Simulation summary

DFT-r2SCAN run on yttrium scandium antimonide YScSb2 (#164), neutral Sb(i), supercell of 36 atoms finished: DOS within ~0.4 eV of E_F = 0.243 states/eV per atom
r²SCAN+D3(BJ)-ATM run on intermetallic Ti4NbAl5 (#8), neutral V(Al) (next to 5 Al and 7 Ti), supercell of 30 atoms finished: DOS within ~0.4 eV of E_F = 0.782 states/eV per atom
r²SCAN+rVV10 run on intermetallic Ni3Ag3Sn2 (#25), neutral V(Ni) (site 1 of 2), supercell of 32 atoms finished: DOS within ~0.4 eV of E_F = 0.558 states/eV per atom
HSE03 run on intermetallic Hf2AgCu (#99), neutral V(Cu), supercell of 32 atoms finished: DOS within ~0.4 eV of E_F = 0.460 states/eV per atom